formula  symmetry  functional  result  experimental value
Mn₂O₃F  #74  r²SCAN+U shifted to the HSE06 gap  refractive index n along [100] at λ = 589 nm 3.08; refractive index for 589 nm light polarised parallel to the b-axis 3.66; n (E ∥ c, λ = 589 nm) 3.34  -
Sc₂Rb₃Cl₉  #167  hybrid DFT (HSE06)  calculated Eg^dir 5.31 eV; calculated energy gap including spin-orbit interaction 5.30 eV  -
Ba₂PtO₈H₈  #61  DFT (r2SCAN)  electron effective mass along the c axis 1.3 m_e; b-axis electron effective mass 1.5 m_e; electron effective mass along [100] 2.1 m_e  -
NbTiP₂  #164  DFT (r2SCAN)  mean Bader atomic volume of titanium 9.7 Å^3; mean Bader atomic volume of niobium 13.5 Å^3; mean Bader atomic volume of phosphorus 20.4 Å^3  -
C21H15NS2  P-1  r²SCAN+rVV10  mean Bader atomic volume of carbon 11.1 Å^3; mean Bader atomic volume of hydrogen 6.7 Å^3; mean Bader atomic volume of nitrogen 16.0 Å^3; mean Bader atomic volume of sulfur 23.3 Å^3  -
CeLiOSe  #129  DFT (r2SCAN)  electron mass m* in the basal (ab) plane 3.0 m_e  -
HfPd4Al5  P4/mmm  DFT (r2SCAN)  optical absorption per unit volume of a small spherical particle in water between 400 and 700 nm 25 μm²/μm³; optical absorption per unit volume of a small spherical particle in water between 700 and 1350 nm 5.1 μm²/μm³  -
RbTlCr2O8  P-3  DFT (r2SCAN)  heat of formation -1.69 eV atom⁻¹  -
GaCa₅Br₅  #12  r²SCAN+rVV10  conduction-band effective mass 0.49 m_e  -
RuHgCl₆  #12  r²SCAN+rVV10  minimum Ru–Cl interatomic distance 2.27 Å; minimum Hg–Cl interatomic distance 2.59 Å  -
CeFrTe₂  #166  r²SCAN+rVV10  normalized first moment of the occupied Te 5p projected density of states about the VBM -1.97 eV  -
Sr₆Sb₃O₂  #139  r²SCAN+rVV10  plasma frequency 1.82 eV; Fermi velocity vF (rms) 2.60 ×10⁵ m/s; figure of merit ρ0λ 42.7 ×10⁻¹⁶ Ω m²; smallest principal plasma frequency 1.09 eV; maximum Drude plasma frequency 2.09 eV; ρλ along the most favorable axis 32.2 ×10⁻¹⁶ Ω m²  -
Ag2CuMgF6  P21/c  r²SCAN shifted to the HSE06 gap  static refractive index n(0) 1.59; ε∞ 2.52; RI at 589 nm 1.60; Δn(λ → ∞) 0.024; Δn at 589 nm 0.026; Abbe number (νd) 61  -
Bi₅InMg₆  #2  r²SCAN+rVV10  (ρλ)_max (worst transport axis) 45.2 ×10⁻¹⁶ Ω m²  -
iodine(VII) fluoride  #41  r²SCAN+SOC  spin splitting of the valence band 1 meV; spin splitting ΔCB 0.00 meV  -
SrYCuTe2Se  Cmcm  hybrid DFT (HSE06)  calculated Eg^dir 1.69 eV; calculated energy gap including spin-orbit interaction 1.10 eV; calculated smallest same-k valence-to-conduction gap with SOC 1.57 eV  -
PtLa₃Se₂  #71  r²SCAN+rVV10  incompressibility 71 GPa  -
TiCr₃Ag₃S₈  #8  r²SCAN shifted to the HSE06 gap  refractive index n for 589 nm light polarised at 25° to the c axis 3.61; real part of the refractive index at 589 nm with the electric field 24° off the b axis 3.68; index of refraction at 589 nm along a principal axis tilted 40° from a 3.71  -
Ca₅Si₃F  #140  DFT (r2SCAN)  average net Bader charge per Ca atom 1.37 e; average net Bader charge per Si atom -1.99 e; average net Bader charge per F atom -0.91 e  -
Al₉Ir₃Sr₂  #63  DFT (r2SCAN)  450 nm reflectance 46 %; 550 nm reflectance 42 %; 633 nm reflectance 41 %; 650 nm reflectance 41 %  -
Ni₂MnFe₃P₆O₂₄  #146  r²SCAN+U  Vzz at the Mn nucleus 1.02 ×10²¹ V/m²; quadrupole asymmetry parameter for manganese 0.00; magnitude of the Mn quadrupole coupling constant 8.14 MHz; highest Mn NQR frequency 2.44 MHz  -
Au₃Sr₂P  #25  DFT (r2SCAN)  (ρλ)_max (worst transport axis) 42.1 ×10⁻¹⁶ Ω m²  -
NiHfSb  #216  DFT (r2SCAN)  optical absorption per unit volume of a small spherical particle in water between 400 and 700 nm 7.8 μm²/μm³; optical absorption per unit volume of a small spherical particle in water between 700 and 1350 nm 11 μm²/μm³  -
CrVB₃  #63  DFT (r2SCAN)  atomic volume 8.0 A^3/atom  -
SnKS₄  #14  r²SCAN+rVV10 shifted to the HSE06 gap  calculated absorption edge offset above Eg 0.24 eV; direct absorption onset at α = 10 μm⁻¹ 3.20 eV; direct contribution to the absorption coefficient at 589 nm 0.00 per μm; ideal PCE at 0.5 μm absorber thickness (direct transitions only) 11.2 %  -
Cs3Nd2TbTe6  C2/m  r²SCAN+rVV10  average net Bader charge per Cs atom 0.76 e; average net Bader charge per Nd atom 1.79 e; average net Bader charge per Tb atom 1.80 e; average net Bader charge per Te atom -1.27 e  -
InZn₅Ba₅  #187  DFT (r2SCAN)  CIELAB lightness L* 76; redness (a*) 4; b* (CIELAB color) 10; C*ab 11  -
Ir₉FeCr₂  #123  DFT (r2SCAN)  calculated energy gap including spin-orbit interaction 0.00 eV  -
PtNi₃N  #221  DFT (r2SCAN)  real relative permittivity (n² − k²) at 633 nm -5.0; ε″(633 nm) 13  -
potassium tetrasilicate  #2  r²SCAN shifted to the HSE06 gap  static refractive index n(0) 1.48; ε∞ 2.20; RI at 589 nm 1.49; Δn(λ → ∞) 0.013; Δn at 589 nm 0.014; Abbe number (νd) 79  K2Si4O9 (amorphous): refractive index = 1.495 (at 589 nm)
Pt₆VNb  #123  DFT (r2SCAN)  bare intraband plasma frequency ħω_p 2.90 eV; solar energy absorption of an opaque layer 39 %; light transmittance τv of a 10 nm layer 11 %; spectral extent of optical hyperbolicity 0.00 eV; average interband ε₂ between 800 and 2500 nm 42  -
beta-LiZnPO₄·H₂O  -  r²SCAN shifted to the HSE06 gap  direct absorption onset at α = 1 μm⁻¹ 7.13 eV; calculated absorption edge offset above Eg 0.71 eV; direct absorption onset at α = 10 μm⁻¹ 7.73 eV; direct contribution to the absorption coefficient at 589 nm 0.00 per μm; ideal PCE at 0.5 μm absorber thickness (direct transitions only) 0.0 %  -